DFT results

At the PET-OMAD-S (machine-learned potential) level, 6H-silicon carbide (P63mc) (+1.8% shear strain between [11-20] and [1-100]) shows a strain energy per atom of 1.830 meV atom⁻¹ and a shearing stress of 3.170 GPa. According to DFT-HSE06, Cd2BiPO6 (Cmc21) has a calculated minimum vertical band gap of 3.946 eV.